Computed values

bare (110) face of molybdenum, triisobutylaluminium adsorbed on a full inhibitor layer of aniline (bound by aniline → C6H6N* + ½ H2; 2.6 per nm²), simulation cell cross-section 1.54 nm² / r2SCAN+rVV10 / d(Al_mol···C_inh), shortest 2.80 angstrom / height of the precursor Al atom above the topmost heavy atom of the undisturbed layer 2.6 angstrom / sum of the Bader net atomic charges over the adsorbed molecule -0.01 e